DFT results

At the PBEsol ΔSCF on r2SCAN+rVV10 geometries level, a surface Ru atom (bonded to H and 9 Ru, and to Si of the adsorbate; 0.1 Å above the adsorbate-free surface's top heavy atom; one of 2 alike) beside reacted SiH2(NHtBu)2 (split into C8H21N2Si (on Ru) and H (on Ru)) on bare Ru(0001) (coverage 0.63 per nm²) (remark: its lab check passed, but had no case like this; other products may be lower) shows a binding energy of the Ru 3d5/2 photoemission line (zero at the Fermi level, calibrated using one measured line) of 279.61 eV and a Ru 3d5/2 BE shift from the substrate signal of -0.39 eV.